β-silicon nitride, P-on-N substitution (P_N), charge -1, spin 1/2, on the N site with 3 Si at a mean 1.74 Å, about C1 symmetry, nucleus: N with 3 Si at 1.70 to 1.76 Å, 1.76 Å from the atom with the most spin by PBEsol on HSE06 geometries (remark: this charge is never the stable one) → isotropic part of the nitrogen-14 hyperfine tensor 48.7 MHz, ¹⁴N dipolar HFCC A_dip (A∥ = A_iso + 2A_dip) 1.47 MHz, C_Q(¹⁴N) -2.18 MHz, Voronoi atomic spin population ρ 0.054 electrons
gallium nitride, O-on-N substitution complexed with a vacancy on the Ga sublattice (O_N–V_Ga), charge -1, spin 1/2, about C1 symmetry, nucleus: N with 4 Ga at 1.95 to 1.96 Å, 2.98 Å from the atom with the most spin by PBEsol on HSE06 geometries → isotropic part of the nitrogen-14 hyperfine tensor 2.49 MHz, ¹⁴N dipolar HFCC A_dip (A∥ = A_iso + 2A_dip) 2.28 MHz, C_Q(¹⁴N) 0.09 MHz, Voronoi atomic spin population ρ 0.042 electrons
Si2N2O (Cmc21), Fe on Si's site, charge 0, spin 2, about C1 symmetry, nucleus: N with 2 Si at 1.70 Å and 1 Fe at 1.88 Å, 1.88 Å from the atom with the most spin by PBEsol on HSE06 geometries → isotropic part of the nitrogen-14 hyperfine tensor 7.66 MHz, ¹⁴N dipolar HFCC A_dip (A∥ = A_iso + 2A_dip) -1.29 MHz, C_Q(¹⁴N) -1.10 MHz, Voronoi atomic spin population ρ 0.225 electrons